Simulation summary

Au2SnSb in R-3m (biaxial ε∥ = +0.75%, (11-20) plane) was studied in r2SCAN+rVV10, where its volume equals 23 Å³/atom.